Q: What does PET-OMat-S (machine-learned potential) give for neutral W_Ru (site 2 of 2) in WMoRu6 (#187) (24-atom supercell, elemental reference states)?
A: The formation enthalpy is 0.52 eV.

Task: estimate the r2SCAN result for a neutral H interstitial in HfWCN (P3m1) (36-atom cell, from the pure elements).
Answer: formation enthalpy -0.47 eV

Task: estimate the PBE result for neutral H_i in ZnV2O6 (#5) (36-atom supercell, elemental reference states).
Answer: formation enthalpy -0.14 eV

Q: What does PBE give for neutral Ta_W in TaW2N3 (#187) (24-atom supercell, elemental reference states)?
A: The formation enthalpy is -2.29 eV.

Q: What does PET-MAD-S 1.6 (machine-learned potential) give for neutral Va_Hf in HfTe2 (#164) (Hf-rich environment, 27 atoms per supercell) (remark: doubtful: it includes the strain energy of another functional's geometry)?
A: The formation enthalpy is 4.64 eV.

Task: estimate the PBE+D3 result for a neutral Hg interstitial in CdHgTe2 (P-4m2) (32-atom cell, from the pure elements) (remark: doubtful: it includes the strain energy of another functional's geometry).
Answer: formation enthalpy 1.61 eV

Task: estimate the PBE result for neutral Va_O (3-fold site) in Hf3TiO8 (#121) (24-atom supercell, elemental reference states) (remark: doubtful: it includes the strain energy of another functional's geometry).
Answer: formation enthalpy 5.53 eV

Q: What does SevenNet-0 (machine-learned potential) give for neutral Li_i in BaO2 (#71) (-1.6% biaxial (100) strain, 24-atom supercell, O-rich conditions)?
A: The formation enthalpy is -0.53 eV.